Computed values

| Compound | System | Functional | Remark | Initial-state Ga 1s binding-energy shift (relative to its element's mean in the defect-free film) [eV] | Initial-state Ga 1s binding-energy shift (relative to the same atom without the defect) [eV] |
|---|---|---|---|---|---|
| amorphous InGaZnO₄ generated with a cooling rate of 3 K/ps | Ga atom (with a share of the trapped electrons; neighbours O at 1.91, 1.93 and 1.97 Å; nearest metal Zn at 2.42 Å; 3.77 Å from the defect) at interstitial H (charge -1; as a hydroxyl; nearest metals Zn at 2.5 Å, In at 2.6 Å, In at 2.7 Å, In at 2.7 Å and In at 2.7 Å) | r2SCAN | not checked against measurements; a learned potential made the glass; metals trap two of the electrons, and in HSE06 such forms are almost never as stable as charge +1; includes a lasting rearrangement of the glass; without the cell's charged background, about 0.2 eV higher per unit of positive charge; with the core hole its sign may differ | -0.10 | -0.04 |
| amorphous oxide of Ga and Zn in the atomic ratio 1:2 | Ga atom (bonded to 4 O; 3.64 Å from the defect) at interstitial H (charge -1; as H on metal; nearest metals Zn at 1.6 Å, Zn at 2.0 Å, Zn at 2.7 Å, Zn at 2.9 Å and Zn at 3.0 Å) | r2SCAN | not checked against measurements; a learned potential made the glass; usually not the lowest form at this charge; includes a lasting rearrangement of the glass; without the cell's charged background, about 0.2 eV higher per unit of positive charge; with the core hole its sign may differ | 0.02 | 0.03 |
| amorphous Ga2O3 | Ga atom (bonded to 5 O; 2.91 Å from the defect) at interstitial H (charge +1; as a hydroxyl; nearest metals Ga at 2.5 Å, Ga at 2.5 Å, Ga at 2.7 Å, Ga at 2.9 Å and Ga at 3.1 Å) | r2SCAN | not checked against measurements; a learned potential made the glass; without the cell's charged background, about 0.2 eV higher per unit of positive charge; with the core hole its sign may differ | 0.39 | 0.35 |
| amorphous In-Ga oxide (In:Ga = 1:2) | Ga atom (bonded to 4 O; 2.69 Å from the defect) at interstitial H (charge -1; as H on metal; nearest metals In at 1.8 Å, In at 2.0 Å, Ga at 2.7 Å, Ga at 2.9 Å and Ga at 3.0 Å) | r2SCAN | not checked against measurements; a learned potential made the glass; usually not the lowest form at this charge; without the cell's charged background, about 0.2 eV higher per unit of positive charge; with the core hole its sign may differ | -0.19 | -0.10 |
| amorphous oxide of Ga and Zn in the atomic ratio 5:1 | Ga atom (bonded to 5 O; 2.92 Å from the defect) at interstitial H (charge -1; as a hydroxyl; nearest metals Ga at 2.3 Å, Ga at 2.5 Å, Ga at 2.6 Å, Zn at 2.7 Å and Ga at 2.9 Å) | r2SCAN | not checked against measurements; a learned potential made the glass; metals trap two of the electrons; without the cell's charged background, about 0.2 eV higher per unit of positive charge; with the core hole its sign may differ | 0.30 | 0.04 |
| amorphous multicomponent oxide with In, Ga and Zn cations in a mole ratio of 1:4:1 | Ga atom (bonded to 5 O; 3.70 Å from the defect) at interstitial H (charge +1; as a hydroxyl; nearest metals Ga at 2.4 Å, Zn at 2.5 Å, Ga at 3.1 Å, Ga at 3.2 Å and Ga at 3.3 Å) | r2SCAN | not checked against measurements; a learned potential made the glass; includes a lasting rearrangement of the glass; without the cell's charged background, about 0.2 eV higher per unit of positive charge; with the core hole its sign may differ | 0.25 | 0.00 |
| amorphous multicomponent oxide with In, Ga and Zn cations in a mole ratio of 2:3:1 | Ga atom (bonded to 5 O; 3.22 Å from the defect) at interstitial H (charge -1; as a hydroxyl; nearest metals Ga at 2.5 Å, In at 2.7 Å, Ga at 2.9 Å, In at 2.9 Å and Ga at 3.1 Å) | r2SCAN | not checked against measurements; a learned potential made the glass; metals trap two of the electrons, and in HSE06 such forms are almost never as stable as charge +1; without the cell's charged background, about 0.2 eV higher per unit of positive charge; with the core hole its sign may differ | 0.03 | 0.00 |
| amorphous multicomponent oxide with In, Ga and Zn cations in a mole ratio of 3:2:1 | Ga atom (bonded to 4 O; 3.80 Å from the defect) at an O vacancy holding two H (charge +2; as one H on metal and a hydroxyl; the missing O was bonded to 1 In, 1 Ga and 1 Zn; nearest metals Zn at 1.9 Å, Ga at 1.9 Å, In at 2.3 Å, Ga at 3.3 Å and In at 3.7 Å) | r2SCAN | not checked against measurements; a learned potential made the glass; without the cell's charged background, about 0.2 eV higher per unit of positive charge; with the core hole its sign may differ | 0.32 | 0.15 |
| amorphous oxide of In and Ga in the atomic ratio 1:5 | Ga atom (bonded to 5 O; 2.87 Å from the defect) at interstitial H (charge +1; as a hydroxyl; nearest metals Ga at 2.4 Å, In at 2.6 Å, Ga at 2.7 Å, Ga at 2.9 Å and Ga at 3.0 Å) | r2SCAN | not checked against measurements; a learned potential made the glass; without the cell's charged background, about 0.2 eV higher per unit of positive charge; with the core hole its sign may differ | -0.35 | 0.10 |
| amorphous oxide of Ga and Zn in the atomic ratio 2:1 | Ga atom (bonded to 4 O; 3.55 Å from the defect) at an O vacancy holding two H (charge +2; as one H on metal and a hydroxyl; the missing O was bonded to 2 Ga and 1 Zn; nearest metals Ga at 1.7 Å, Zn at 2.0 Å, Ga at 2.5 Å, Zn at 2.9 Å and Ga at 3.1 Å) | r2SCAN | not checked against measurements; a learned potential made the glass; includes a lasting rearrangement of the glass; without the cell's charged background, about 0.2 eV higher per unit of positive charge; with the core hole its sign may differ | 0.22 | 0.01 |
| amorphous In-Ga-Zn oxide (In:Ga:Zn = 3:1:2) | Ga atom (bonded to 4 O; 3.74 Å from the defect) at an O vacancy holding two H (charge 0; as two H on metals; the missing O was bonded to 2 In, 1 Ga and 1 Zn; nearest metals In at 2.0 Å, In at 2.2 Å, Ga at 2.3 Å, Zn at 2.8 Å and Ga at 3.3 Å) | r2SCAN | not checked against measurements; a learned potential made the glass; includes a lasting rearrangement of the glass; with the core hole its sign may differ | 0.21 | 0.04 |
| amorphous In-Ga oxide (In:Ga = 1:1) | Ga atom (with a share of the trapped electrons; neighbours O at 1.84, 1.94 and 2.02 Å; nearest metal In at 2.79 Å; 4.09 Å from the defect) at an O vacancy holding one H (charge -1; as H on metal; the missing O was bonded to 1 In and 2 Ga; nearest metals Ga at 1.7 Å, In at 2.0 Å, Ga at 3.0 Å, Ga at 3.5 Å and Ga at 3.5 Å) | r2SCAN | not checked against measurements; a learned potential made the glass; it may ionize in a larger cell; metals trap two of the electrons, and in HSE06 such forms are almost never as stable as charge +1; includes a lasting rearrangement of the glass; without the cell's charged background, about 0.2 eV higher per unit of positive charge; with the core hole its sign may differ | -0.12 | -0.31 |
| amorphous In-Ga-Zn oxide (In:Ga:Zn = 1:3:2) | Ga atom (bonded to 4 O; 3.75 Å from the defect) at an O vacancy holding one H (charge -1; as H on metal; the missing O was bonded to 2 Ga and 1 Zn; nearest metals Ga at 1.6 Å, Zn at 1.7 Å, Ga at 1.9 Å, Ga at 2.9 Å and Zn at 3.4 Å) | r2SCAN | not checked against measurements; a learned potential made the glass; it may ionize in a larger cell; metals trap two of the electrons, and in HSE06 such forms are almost never as stable as charge +1; without the cell's charged background, about 0.2 eV higher per unit of positive charge; with the core hole its sign may differ | 0.09 | -0.01 |
| amorphous In-Ga oxide (In:Ga = 3:1) | Ga atom (bonded to 4 O; 2.78 Å from the defect) at interstitial H (charge +1; as a hydroxyl; nearest metals In at 2.4 Å, In at 2.6 Å, Ga at 2.8 Å, In at 2.8 Å and In at 3.0 Å) | r2SCAN | not checked against measurements; a learned potential made the glass; includes a lasting rearrangement of the glass; without the cell's charged background, about 0.2 eV higher per unit of positive charge; with the core hole its sign may differ | 0.01 | 0.10 |
| amorphous In-Ga-Zn oxide (In:Ga:Zn = 1:2:1) | Ga atom (bonded to 4 O; 3.85 Å from the defect) at an O vacancy with one H 3.9 Å away (charge -1; as H on metal; the missing O was bonded to 2 Ga and 1 Zn; the metals nearest to the vacant site are Ga at 1.3 Å, Ga at 2.1 Å, In at 2.1 Å, Ga at 3.3 Å and Ga at 3.4 Å) | r2SCAN | not checked against measurements; a learned potential made the glass; metals trap two of the electrons, and in HSE06 such forms are almost never as stable as charge +1; without the cell's charged background, about 0.2 eV higher per unit of positive charge; with the core hole its sign may differ | -0.46 | -0.04 |
| amorphous In-Ga-Zn oxide (In:Ga:Zn = 1:1:4) | Ga atom (bonded to 4 O; 2.41 Å from the defect) at interstitial H (charge +1; as a hydroxyl; nearest metals Zn at 2.4 Å, Ga at 2.4 Å, Zn at 2.6 Å, In at 2.7 Å and Ga at 3.3 Å) | r2SCAN | not checked against measurements; a learned potential made the glass; includes a lasting rearrangement of the glass; without the cell's charged background, about 0.2 eV higher per unit of positive charge; with the core hole its sign may differ | 0.40 | 0.35 |